According to GGA-PBEsol, Na2BrF [P4/mmm] (remark: doubtful: the cell and its end members may not have kept one structure) has a mixing energy relative to NaF and NaBr in the Fm3̄m structure of 204.4 meV/atom.